Relaxed structures from a DFT study of Sb on Al's site at the Sb core of the 30° Shockley partial in AlSb (F-43m)

They can include metastable forms and reference structures, such as a clean host or a free molecule. Learned potentials proposed many of the starting structures, and made any amorphous part.

The defect in the dipole's cell (Al287Sb289, charge -1, net moment 1 μB), relaxed in r2SCAN:
576
Lattice="23.3494 -21.4254 1.0394 22.1577 21.4254 -0.9375 0 0 17.4789" pbc="T T T"
Sb 13.609 10.223 -0.434
Al 16.15 11.112 -0.283
Al 31.297 11.142 -0.301
Sb 18.718 6.661 -0.243
Sb 26.309 6.669 -0.182
Al 21.248 7.549 -0.193
Al 28.825 7.556 -0.23
Sb 21.227 10.225 -0.197
Sb 28.792 10.226 -0.223
Al 23.753 11.116 -0.179
Sb 16.183 13.797 -0.243
Al 18.722 14.686 -0.153
Sb 23.758 13.792 -0.13
Al 26.277 14.687 -0.148
Sb 18.788 17.363 -0.052
Sb 26.304 17.362 -0.053
Al 21.325 18.273 -0.011
Al 29.274 -3.114 0.237
Al 14.146 -3.171 0.293
Sb 34.47 -3.911 0.405
Al 34.449 -6.618 0.504
Al 11.694 -6.873 0.566
Sb 11.725 -4.249 0.623
Sb 9.14 -7.632 0.687
Al 6.653 -3.151 0.834
Al 37.03 -3.069 0.91
Sb 6.659 -0.461 1.056
Al 4.214 0.486 1.106
Sb 44.866 -0.47 1.205
Al 42.377 0.441 1.254
Sb 4.591 3.146 1.324
Sb 37.199 -0.409 1.376
Al 7.165 4.01 1.391
Sb 7.23 6.692 1.472
Al 37.577 4.08 1.632
Al 9.793 7.526 1.626
Sb 12.42 3.04 1.725
Sb 37.619 6.741 1.685
Al 12.345 11.161 1.726
Sb 35.07 3.262 1.817
Sb 14.903 6.662 1.822
Al 32.586 7.625 1.822
Al 14.95 3.979 1.883
Sb 30.094 6.683 1.948
Al 17.44 7.553 1.928
Sb 17.429 10.233 1.916
Sb 32.571 10.285 1.861
Sb 20.071 3.105 2.026
Al 30.157 4.007 2.004
Sb 22.524 6.667 2
Al 25.045 7.555 2.003
Sb 25.015 10.227 2.002
Al 19.963 11.12 1.987
Al 27.533 11.115 1.97
Sb 19.982 13.798 2.035
Sb 27.526 13.784 2.019
Sb 32.749 -0.45 2.113
Al 12.796 0.398 2.089
Sb 27.651 3.11 2.06
Al 22.592 3.993 2.055
Al 22.511 14.693 2.067
Sb 10.382 -0.698 2.218
Sb 17.73 -0.464 2.206
Sb 25.309 -0.457 2.205
Al 20.233 0.435 2.187
Al 27.817 0.438 2.17
Sb 22.564 17.369 2.166
Al 25.088 18.281 2.159
Sb 20.386 -18.304 2.406
Al 22.903 -17.391 2.368
Sb 22.985 -14.716 2.444
Al 25.51 -13.818 2.447
Al 22.999 -6.691 2.442
Sb 22.942 -4.018 2.366
Al 17.885 -3.133 2.389
Al 25.459 -3.127 2.366
Al 17.974 -13.813 2.52
Sb 25.546 -11.142 2.473
Al 20.498 -10.254 2.489
Al 28.076 -10.251 2.511
Sb 20.482 -7.583 2.471
Sb 28.076 -7.575 2.481
Sb 15.391 -4.048 2.488
Sb 30.57 -4.007 2.461
Al 33.097 -3.076 2.52
Sb 33.168 -11.195 2.642
Sb 17.984 -11.145 2.552
Al 15.432 -6.717 2.556
Al 30.609 -6.684 2.554
Al 35.06 0.721 2.622
Al 12.942 -10.288 2.713
Sb 35.719 -7.564 2.72
Sb 12.932 -7.63 2.772
Al 10.416 -3.312 2.751
Al 7.88 -6.756 2.889
Al 38.269 -6.709 2.971
Sb 7.888 -4.096 2.971
Sb 38.328 -4.029 3.071
Al 8.117 0.457 3.133
Al 40.89 -3.151 3.183
Sb 3.049 -0.462 3.294
Al 0.564 0.455 3.332
Sb 41.146 -0.482 3.425
Al 38.651 0.394 3.521
Sb 8.484 3.098 3.562
Sb 38.797 3.095 3.765
Sb 11.069 6.62 3.845
Al 11.08 3.913 3.852
Al 36.364 7.627 3.889
Sb 13.614 10.246 3.939
Al 33.868 4.186 4.013
Sb 33.828 6.826 4.014
Al 13.606 7.55 3.981
Sb 16.259 3.108 4.112
Sb 18.727 6.674 4.129
Al 28.833 7.576 4.137
Sb 28.803 10.248 4.146
Al 16.155 11.131 4.09
Al 31.315 11.155 4.068
Sb 16.18 13.816 4.132
Sb 31.426 3.112 4.176
Al 18.788 3.998 4.191
Al 26.383 4 4.238
Sb 26.319 6.675 4.187
Al 21.257 7.559 4.179
Sb 21.237 10.235 4.173
Al 23.763 11.128 4.192
Sb 23.778 13.804 4.24
Al 18.722 14.695 4.224
Al 26.3 14.703 4.222
Sb 13.968 -0.486 4.347
Al 31.528 0.415 4.322
Sb 23.87 3.109 4.253
Sb 18.782 17.371 4.332
Sb 26.355 17.38 4.313
Sb 21.519 -0.455 4.381
Sb 29.031 -0.458 4.395
Al 16.461 0.441 4.37
Al 24.027 0.437 4.372
Al 21.32 18.277 4.367
Sb 24.149 -18.291 4.543
Al 21.662 -3.125 4.535
Al 19.139 -17.407 4.61
Al 26.684 -17.381 4.553
Sb 26.773 -14.704 4.631
Al 21.73 -13.828 4.64
Sb 24.269 -7.582 4.632
Sb 19.154 -4.02 4.577
Sb 26.741 -4.02 4.571
Al 29.264 -3.12 4.613
Sb 19.214 -14.729 4.685
Al 29.312 -13.814 4.683
Sb 21.756 -11.152 4.668
Sb 29.357 -11.132 4.704
Al 16.722 -10.255 4.744
Al 24.278 -10.257 4.657
Sb 16.702 -7.589 4.732
Al 19.212 -6.692 4.653
Al 26.794 -6.693 4.654
Al 14.117 -3.148 4.66
Al 31.899 -10.246 4.798
Sb 31.919 -7.552 4.759
Sb 34.488 -3.909 4.769
Sb 14.21 -11.14 4.877
Al 11.649 -6.681 4.947
Al 34.456 -6.615 4.869
Sb 11.618 -3.995 5.013
Sb 9.147 -7.602 5.059
Al 6.721 -3.141 5.202
Al 35.115 0.72 5.237
Al 37.069 -3.104 5.26
Sb 6.924 -0.458 5.348
Al 4.415 0.461 5.429
Sb 44.826 -0.466 5.605
Sb 37.423 -0.478 5.728
Al 42.327 0.441 5.664
Sb 4.616 3.138 5.677
Al 7.169 4.026 5.729
Sb 7.234 6.708 5.824
Al 37.602 4.082 5.967
Sb 37.628 6.743 6.044
Al 9.78 7.583 5.979
Sb 12.411 3.082 6.1
Sb 35.112 3.236 6.141
Al 12.347 11.173 6.099
Sb 14.907 6.678 6.195
Al 32.582 7.646 6.226
Sb 32.57 10.305 6.247
Al 14.944 3.995 6.255
Al 30.149 4.017 6.341
Sb 30.091 6.694 6.317
Al 17.445 7.562 6.299
Sb 17.436 10.241 6.285
Al 27.546 11.137 6.343
Sb 20.077 3.111 6.399
Sb 27.646 3.113 6.428
Al 22.598 3.999 6.428
Sb 22.531 6.674 6.372
Al 25.053 7.565 6.371
Sb 25.027 10.24 6.373
Al 19.97 11.126 6.355
Sb 19.995 13.802 6.402
Sb 27.55 13.812 6.395
Al 22.525 14.7 6.433
Sb 32.961 -0.392 6.468
Al 12.735 0.432 6.509
Al 20.244 0.44 6.548
Sb 22.59 17.376 6.528
Al 25.12 18.291 6.52
Sb 17.739 -0.457 6.574
Sb 25.284 -0.46 6.577
Al 27.78 0.44 6.562
Al 22.901 -17.394 6.741
Sb 22.937 -4.02 6.729
Al 25.453 -3.129 6.734
Sb 20.379 -18.303 6.781
Sb 22.986 -14.717 6.817
Al 25.512 -13.816 6.819
Sb 25.55 -11.139 6.843
Sb 20.48 -7.582 6.835
Al 22.997 -6.692 6.809
Sb 15.382 -4.036 6.848
Sb 30.596 -3.987 6.827
Al 17.88 -3.128 6.751
Al 17.98 -13.809 6.882
Sb 17.986 -11.141 6.915
Al 20.5 -10.253 6.857
Al 28.082 -10.246 6.881
Sb 28.087 -7.567 6.851
Al 15.431 -6.704 6.918
Al 30.623 -6.67 6.923
Al 33.127 -3.042 6.878
Sb 33.162 -11.153 7.006
Al 12.932 -10.246 7.065
Sb 12.915 -7.577 7.105
Sb 35.717 -7.554 7.095
Al 7.906 -6.707 7.267
Al 10.439 -3.113 7.301
Al 38.265 -6.701 7.354
Sb 7.936 -4.038 7.368
Sb 38.311 -4.02 7.469
Al 40.871 -3.139 7.564
Sb 3.151 -0.451 7.607
Al 8.097 0.51 7.589
Sb 10.527 -0.461 7.676
Al 0.646 0.452 7.662
Sb 41.051 -0.463 7.838
Sb 8.437 3.161 7.927
Al 38.548 0.472 7.974
Sb 38.781 3.146 8.146
Al 11.022 4.013 8.174
Sb 11.047 6.692 8.188
Al 36.363 7.621 8.246
Sb 13.617 10.249 8.311
Al 33.865 4.063 8.354
Sb 33.853 6.735 8.369
Al 13.601 7.553 8.352
Al 31.306 11.178 8.441
Sb 16.265 3.105 8.474
Sb 31.39 3.138 8.533
Sb 18.727 6.677 8.5
Al 28.831 7.573 8.51
Sb 21.237 10.238 8.544
Sb 28.803 10.248 8.518
Al 16.158 11.127 8.46
Sb 16.19 13.809 8.498
Al 31.608 0.475 8.61
Sb 23.876 3.11 8.624
Al 18.79 4.003 8.565
Al 26.388 4.005 8.609
Sb 26.317 6.679 8.558
Al 21.257 7.563 8.55
Al 23.764 11.131 8.562
Sb 23.778 13.807 8.611
Al 18.729 14.693 8.587
Al 26.301 14.71 8.594
Sb 14.058 -0.482 8.731
Sb 21.529 -0.459 8.742
Sb 29.101 -0.449 8.73
Al 24.026 0.438 8.745
Sb 18.798 17.369 8.687
Sb 26.35 17.385 8.69
Al 21.338 18.277 8.724
Al 16.525 0.452 8.771
Sb 24.167 -18.293 8.906
Al 26.701 -17.388 8.912
Sb 19.154 -4.027 8.935
Sb 26.748 -4.012 8.937
Al 21.661 -3.129 8.9
Al 19.141 -17.398 8.985
Sb 26.782 -14.71 8.996
Al 21.731 -13.824 9.01
Al 29.32 -13.82 9.049
Sb 21.759 -11.148 9.036
Al 24.281 -10.253 9.026
Sb 24.272 -7.577 8.999
Al 19.209 -6.697 9.016
Al 26.799 -6.687 9.022
Al 14.136 -3.146 9.044
Al 29.276 -3.115 8.975
Sb 19.213 -14.721 9.055
Sb 29.358 -11.137 9.074
Al 16.717 -10.263 9.107
Sb 16.698 -7.597 9.09
Sb 31.915 -7.552 9.137
Sb 34.47 -3.908 9.145
Sb 14.196 -11.135 9.227
Al 31.898 -10.245 9.178
Al 34.45 -6.613 9.245
Al 11.674 -6.721 9.336
Sb 9.152 -7.588 9.435
Sb 11.667 -4.065 9.43
Al 6.71 -3.119 9.581
Al 37.03 -3.068 9.65
Sb 6.864 -0.438 9.764
Al 4.372 0.464 9.835
Sb 44.89 -0.467 9.931
Al 11.856 0.357 9.99
Al 42.394 0.443 9.988
Sb 37.194 -0.408 10.116
Sb 4.601 3.142 10.057
Al 7.152 4.036 10.113
Sb 7.229 6.713 10.208
Sb 12.295 3.024 10.338
Al 37.577 4.08 10.366
Sb 37.62 6.741 10.411
Al 9.782 7.568 10.368
Al 12.346 11.17 10.471
Sb 35.069 3.261 10.554
Al 14.877 3.894 10.604
Sb 14.872 6.603 10.559
Al 32.588 7.632 10.558
Sb 32.573 10.292 10.596
Al 30.159 4.009 10.742
Sb 22.531 6.675 10.741
Sb 30.096 6.687 10.685
Al 17.412 7.525 10.667
Al 25.052 7.565 10.743
Sb 17.418 10.213 10.656
Sb 25.025 10.239 10.743
Al 19.954 11.111 10.725
Al 27.544 11.135 10.712
Sb 20.083 3.108 10.766
Sb 27.654 3.111 10.798
Al 22.6 4.001 10.796
Sb 19.981 13.792 10.773
Sb 27.548 13.809 10.764
Al 22.512 14.693 10.803
Sb 17.814 -0.47 10.943
Sb 25.309 -0.457 10.937
Sb 32.744 -0.451 10.853
Al 20.293 0.44 10.92
Al 27.817 0.438 10.906
Sb 22.572 17.37 10.902
Al 25.099 18.285 10.892
Sb 20.395 -18.302 11.144
Al 22.914 -17.394 11.104
Sb 22.94 -4.017 11.096
Al 17.896 -3.141 11.119
Al 25.458 -3.127 11.101
Sb 22.991 -14.718 11.183
Al 25.517 -13.821 11.185
Sb 25.548 -11.144 11.212
Al 20.499 -10.253 11.223
Sb 20.481 -7.581 11.201
Sb 28.076 -7.577 11.222
Al 22.998 -6.689 11.176
Sb 15.404 -4.059 11.221
Sb 30.57 -4.008 11.203
Al 17.974 -13.81 11.254
Sb 17.984 -11.142 11.281
Al 28.079 -10.254 11.252
Al 15.443 -6.721 11.287
Al 30.609 -6.685 11.3
Al 33.096 -3.075 11.261
Sb 33.163 -11.163 11.389
Al 12.939 -10.266 11.438
Al 35.056 0.722 11.361
Sb 12.931 -7.604 11.493
Sb 35.721 -7.556 11.463
Al 7.903 -6.707 11.642
Al 38.271 -6.705 11.712
Sb 7.938 -4.041 11.736
Al 10.446 -3.117 11.664
Sb 38.329 -4.026 11.81
Al 40.892 -3.149 11.918
Sb 3.096 -0.456 11.997
Al 8.134 0.441 11.989
Al 0.599 0.453 12.05
Sb 10.59 -0.497 12.152
Sb 41.147 -0.479 12.153
Al 38.651 0.396 12.254
Sb 8.405 3.109 12.303
Sb 38.798 3.098 12.5
Al 10.992 3.897 12.491
Sb 11.056 6.605 12.568
Al 36.366 7.617 12.615
Sb 14.138 -0.6 12.728
Sb 33.828 6.823 12.748
Al 13.594 7.525 12.712
Sb 13.609 10.227 12.677
Sb 16.245 3.04 12.826
Al 33.867 4.184 12.75
Al 16.148 11.119 12.828
Al 31.316 11.15 12.806
Sb 31.425 3.11 12.914
Al 18.766 3.977 12.921
Sb 18.713 6.654 12.864
Sb 26.32 6.674 12.925
Al 21.244 7.548 12.916
Al 28.834 7.573 12.875
Sb 21.227 10.225 12.911
Sb 28.803 10.244 12.885
Al 23.754 11.12 12.93
Sb 16.176 13.806 12.87
Sb 23.875 3.107 12.992
Al 26.385 3.999 12.977
Sb 23.767 13.796 12.978
Al 18.717 14.689 12.96
Al 26.288 14.696 12.961
Sb 21.546 -0.457 13.126
Sb 29.025 -0.458 13.136
Al 16.541 0.372 13.126
Al 24.045 0.437 13.114
Al 31.523 0.414 13.062
Sb 18.777 17.367 13.067
Sb 26.333 17.372 13.058
Al 21.314 18.276 13.098
Sb 24.157 -18.292 13.283
Al 19.141 -17.405 13.345
Al 26.692 -17.385 13.29
Sb 19.167 -4.028 13.309
Sb 26.737 -4.021 13.31
Al 21.671 -3.128 13.272
Sb 19.213 -14.726 13.421
Sb 26.777 -14.708 13.371
Al 21.73 -13.827 13.376
Al 29.315 -13.816 13.428
Sb 21.754 -11.15 13.405
Sb 29.357 -11.134 13.45
Al 24.277 -10.256 13.394
Sb 24.265 -7.581 13.37
Al 19.219 -6.697 13.389
Al 26.791 -6.694 13.394
Al 14.189 -3.153 13.443
Al 29.261 -3.12 13.353
Al 16.727 -10.262 13.479
Sb 16.711 -7.597 13.464
Sb 31.919 -7.556 13.509
Sb 34.487 -3.908 13.51
Sb 14.215 -11.153 13.589
Al 31.901 -10.251 13.557
Al 34.455 -6.615 13.613
Al 11.675 -6.73 13.711
Sb 9.155 -7.611 13.8
Sb 11.685 -4.065 13.799
Al 6.693 -3.146 13.943
Al 37.069 -3.102 13.999
Al 35.114 0.72 13.975
Sb 6.825 -0.465 14.13
Al 4.345 0.465 14.2
Sb 44.826 -0.466 14.316
Al 42.326 0.442 14.389
Sb 4.599 3.138 14.433
Sb 37.424 -0.476 14.464
Al 7.154 4.025 14.488
Sb 7.23 6.701 14.58
Al 37.602 4.082 14.704
Al 9.792 7.525 14.738
Sb 12.35 0.178 14.827
Sb 12.362 3.08 14.751
Sb 37.626 6.743 14.779
Al 12.344 11.158 14.837
Sb 35.112 3.236 14.879
Sb 14.881 6.617 14.925
Al 14.958 3.918 14.98
Al 17.422 7.528 15.034
Al 32.58 7.631 14.963
Sb 17.419 10.213 15.021
Sb 32.57 10.286 14.982
Sb 20.072 3.103 15.129
Al 30.148 4.01 15.08
Sb 22.523 6.665 15.107
Sb 30.088 6.685 15.054
Al 25.045 7.552 15.109
Sb 25.011 10.224 15.11
Al 19.955 11.107 15.093
Al 27.531 11.109 15.081
Sb 19.979 13.786 15.139
Sb 27.519 13.777 15.133
Sb 32.959 -0.391 15.207
Sb 27.645 3.11 15.168
Al 22.593 3.992 15.163
Al 22.507 14.687 15.17
Sb 17.801 -0.482 15.33
Sb 25.282 -0.462 15.328
Al 20.282 0.437 15.298
Al 27.778 0.437 15.306
Sb 22.562 17.364 15.266
Al 25.083 18.28 15.257
Sb 20.378 -18.302 15.518
Al 22.9 -17.393 15.478
Sb 22.937 -4.02 15.473
Al 17.912 -3.15 15.498
Al 25.453 -3.13 15.476
Sb 22.984 -14.716 15.554
Al 17.979 -13.809 15.621
Al 25.511 -13.816 15.556
Sb 25.547 -11.138 15.582
Al 20.498 -10.253 15.596
Al 28.08 -10.247 15.624
Sb 20.479 -7.582 15.578
Sb 28.084 -7.568 15.593
Al 22.995 -6.692 15.55
Sb 15.428 -4.08 15.611
Sb 30.594 -3.987 15.568
Al 33.126 -3.042 15.618
Sb 17.984 -11.142 15.656
Al 15.453 -6.74 15.667
Al 30.62 -6.67 15.667
Sb 33.168 -11.197 15.758
Al 12.949 -10.315 15.796
Sb 12.956 -7.667 15.83
Sb 35.715 -7.565 15.834
Al 7.874 -6.768 16.003
Al 10.389 -3.312 16.047
Al 38.262 -6.707 16.091
Sb 7.863 -4.11 16.108
Sb 38.309 -4.024 16.207
Al 40.868 -3.141 16.3
Sb 3.064 -0.46 16.349
Al 0.584 0.456 16.4
Al 7.913 0.469 16.396
Sb 41.054 -0.463 16.57
Al 38.55 0.473 16.71
Sb 8.423 3.098 16.68
Sb 10.232 -0.727 16.808
Sb 38.778 3.148 16.886
Sb 11.063 6.567 16.947
Al 11.038 3.843 16.962
Al 36.367 7.606 16.992
Al 33.865 4.059 17.095
Sb 33.852 6.73 17.11
Al 13.596 7.521 17.086
Sb 16.255 3.071 17.22
Sb 31.389 3.136 17.274
Al 18.78 3.984 17.295
Al 26.383 3.997 17.349
Sb 13.991 -0.522 17.385
Al 31.609 0.474 17.352
Sb 23.87 3.105 17.362
Sb 21.522 -0.461 17.509
Sb 29.101 -0.448 17.473
Al 16.474 0.4 17.456
Al 24.021 0.434 17.499
Al 21.667 -3.131 17.649
Sb 24.153 -18.291 17.65
Al 19.139 -17.398 17.723
Al 26.687 -17.38 17.659
Sb 26.774 -14.705 17.738
Al 21.728 -13.824 17.749
Sb 24.27 -7.577 17.741
Sb 19.163 -4.031 17.696
Sb 26.747 -4.012 17.678
Sb 19.21 -14.72 17.795
Al 29.316 -13.824 17.799
Sb 21.755 -11.147 17.777
Sb 29.357 -11.14 17.818
Al 24.278 -10.253 17.765
Al 19.213 -6.701 17.767
Al 26.796 -6.686 17.762
Al 16.719 -10.272 17.857
Al 31.902 -10.261 17.918
Sb 16.705 -7.607 17.851
Sb 31.916 -7.563 17.875
Sb 14.203 -11.156 17.979
